[r2SCAN with HSE06 band edges] anatase (TiO₂), arsenic interstitial, μi = μi(pure element) for every species (remark: a lower state may be missing; an unsure finite-size correction; not checked against measurements): formation energy with Fermi level in mid gap = -2.42 eV, most stable charge with Fermi level in mid gap = 5 e
[hybrid DFT (HSE06)] monoclinic ZrO₂, substitutional bismuth on the zirconium site, μi = μi(pure element) for every species (remark: a hybrid suits this metal reservoir poorly; not checked against measurements): formation energy with Fermi level in mid gap = 8.36 eV, most stable charge with Fermi level in mid gap = -1 e, formation energy with Fermi level at valence band top (charge +1) = 7.00 eV, formation energy with Fermi level at valence band top (charge -1) = 10.99 eV
[hybrid DFT (HSE06)] zircon (ZrSiO₄), substitutional gallium on the zirconium site, μi = μi(pure element) for every species (remark: a hybrid suits this metal reservoir poorly; not checked against measurements): formation energy with Fermi level in mid gap = 7.12 eV, most stable charge with Fermi level in mid gap = -1 e, formation energy with Fermi level at valence band top (charge +1) = 8.50 eV, formation energy with Fermi level at valence band top (charge -1) = 10.35 eV, formation energy with Fermi level at valence band top (charge -3) = 22.41 eV
[hybrid DFT (HSE06)] 4H-SiC in P6₃mc, No. 186, substitutional oxygen on the carbon site, Wyckoff position 2b, coordinated by 4 Si at an average distance of 1.88 Å, chemical potentials referenced to the elemental phases (Δμi = 0) (remark: not checked against measurements): formation energy with Fermi level in mid gap = -1.03 eV, most stable charge with Fermi level in mid gap = 2 e, formation energy with Fermi level at valence band top (charge +2) = -4.17 eV, formation energy with Fermi level at valence band top (charge +1) = -2.05 eV, formation energy with Fermi level at valence band top (charge 0) = 0.45 eV
[hybrid DFT (HSE06)] monoclinic As2 Se3 in C2/m, No. 12, substitutional carbon on the arsenic site, 4i site, CN = 3 (Se), d_avg = 2.47 Å, each μ equal to that of the pure element (remark: not checked against measurements): formation energy with Fermi level in mid gap = 3.03 eV, most stable charge with Fermi level in mid gap = 1 e, formation energy with Fermi level at valence band top (charge +1) = 2.52 eV, formation energy with Fermi level at valence band top (charge -1) = 3.90 eV
[r2SCAN+rVV10 with HSE06 band edges] Ga1 Sb1, magnesium interstitial, μi = μi(pure element) for every species (remark: an unsure finite-size correction; a lower state may be missing; not checked against measurements): formation energy with Fermi level in mid gap = 1.09 eV, most stable charge with Fermi level in mid gap = 2 e
[r2SCAN+rVV10 with HSE06 band edges] As1 In1, substitutional rhenium on the indium site, μi = μi(pure element) for every species (remark: not checked against measurements): formation energy with Fermi level in mid gap = 3.02 eV, most stable charge with Fermi level in mid gap = 1 e
[hybrid DFT (HSE06)] CuAu-ordered Ga₀.₅Al₀.₅As in P-4m2, No. 115, substitutional indium on the aluminum site, ordered compound, μi set to the pure elements (remark: not checked against measurements): formation energy with Fermi level in mid gap = 0.70 eV, most stable charge with Fermi level in mid gap = 0.00 e, formation energy with Fermi level at valence band top (charge 0) = 0.70 eV
[r2SCAN+rVV10 with HSE06 band edges] wurtzite CdS in P63mc, Si on S's site, in the growth that favours it most, with chemical potentials relative to the elements of 0 eV for Si and -1.57 eV for S (remark: not checked against measurements): formation energy with Fermi level in mid gap = 2.95 eV
[r2SCAN with HSE06 band edges] quartz (SiO₂) in P3₂21, No. 154, substitutional fluorine on the oxygen site, μi = μi(pure element) for every species (remark: not checked against measurements): formation energy with Fermi level in mid gap = 1.25 eV, most stable charge with Fermi level in mid gap = 1 e
[r2SCAN with HSE06 band edges] monoclinic ordered Hf₀.₅Zr₀.₅O₂ in P2₁, No. 4, substitutional lanthanum on the hafnium site, ordered compound, μi set to the pure elements (remark: not checked against measurements): formation energy with Fermi level in mid gap = 1.91 eV, most stable charge with Fermi level in mid gap = -1 e
[r2SCAN with HSE06 band edges] β-Si3N4 in P63/m, interstitial Ta, with the pure elements as reservoirs (remark: a lower state may be missing; not checked against measurements): formation energy with Fermi level in mid gap = 5.86 eV, most stable charge with Fermi level in mid gap = 2 e